Computed values

Lu<sub>3</sub>Tl<sub>5</sub> in Cmcm, no. 63; r²SCAN; permittivity at 633 nm (ε1): -10; permittivity at 633 nm (ε2): 22